Computed values

* (101) surface of α-cristobalite SiO₂ with 4.9 Q³ silanols/nm², band of the O-H stretch of hydrogen-bonded OH bonded to Si (one mode per cell) at the reacting site after the step O-H* + Hf(OEt)4 → O-Hf(OEt)3* + EtOH, cell covering 1.6 square nanometres: rev-vdW-DF2 (remark: such values missed their lab check in r2SCAN+rVV10; the product may have lower forms) ω_harm 2936 cm⁻¹